Calculated properties

## a 4-atom In cluster on bare RuO2(110), lowest heaped or upright form
PBEsol results
remark: the slab's magnetism may be an artefact
shortest In-In distance within the cluster: 2.88 Å
shortest distance to a surface O atom: 2.08 Å
net Bader charge on the cluster: 2.16 e
net Hirshfeld spin moment on the cluster: 0.0 μB
adhesion energy against the free cluster frozen in this shape (positive if bound): 6.82 eV